DFT (r2SCAN) run on Fe2RhPt4Cu (P4mm) finished: magnetization = 0.92 T, Fermi-level spin polarization = -32 %